Calculations on a neutral missing N atom in GaN2Ti4 in P6_3/mmc with r2SCAN yield a net magnetic moment of the vacancy supercell relative to the pristine supercell of 0.00 μB.
With r2SCAN, we obtain for weberite-type Ho3O7Ta an optical permittivity ε_opt of 4.21, a lowest optical phonon frequency at Γ of 70 cm^-1 and a highest phonon frequency at Γ with the non-analytical term correction of 899 cm^-1.